Ti-Ga-Al compound Ti5GaAl4 [P4/mmm, No. 123] / DFT (r2SCAN) / interband ε_2 at 0.5 eV 44 / interband ε_2 at 0.75 eV 29 / interband ε_2 at 1 eV 20 / interband ε_2 at 1.25 eV 19 / interband ε_2 at 1.5 eV 18 / interband ε_2 at 2 eV 16
HgBrCl [P21/m, No. 11] / r2SCAN+rVV10 / number of 5d electrons per mercury atom in filled states 9.9 / VBM-referenced center of mass of the occupied Hg 5d partial DOS -5.57 eV / number of 4p electrons per bromine atom in filled states 5.5 / VBM-referenced center of mass of the occupied Br 4p partial DOS -1.53 eV / number of 3p electrons per chlorine atom in filled states 5.6 / VBM-referenced center of mass of the occupied Cl 3p partial DOS -1.94 eV
La-Ag compound LaAg5 [P6/mmm, No. 191] / DFT (r2SCAN) / σ_abs/V for a small spherical nanoparticle in water at λ = 400–700 nm 31 μm²/μm³ / σ_abs/V for a small spherical nanoparticle in water at λ = 700–1350 nm 4.3 μm²/μm³
potassium sodium hafnium chloride KNaHfCl6 [P-31c, No. 163] / r2SCAN+rVV10 / cohesive energy with SOC 4.02 eV atom⁻¹